| crystal | symmetry | functional | direct absorption edge (α = 1 μm⁻¹) [eV] | computed absorption onset relative to the band gap [eV] | direct absorption edge (α = 10 μm⁻¹) [eV] | 589 nm absorption coefficient due to k-conserving transitions [per μm] | η_max of an ideal 0.5 μm thick solar cell (direct transitions only) [%] |
|---|---|---|---|---|---|---|---|
| RbAg2FeF8 | P-1 | r²SCAN+U shifted to the HSE06 gap | 2.92 | 0.19 | 3.70 | 0.00 | 5.0 |
| Sr2Bi2O5 | P21/m | r²SCAN shifted to the HSE06 gap | 3.37 | 0.16 | 3.45 | 0.00 | 1.9 |